Computed values

Formula & Symmetry & Theory & Remark & Formation energy from the elements [eV atom⁻¹] \\
\hline
cubic SrSnO3 & Pm-3m & DFT (PBEsol) & doubtful: it includes the strain energy of another functional's geometry & -2.3 \\
Bi2 Cu1 O6 & P4$_{2}$/mnm, no. 136 & SevenNet-l3i5 (machine-learned potential) & - & -0.7 \\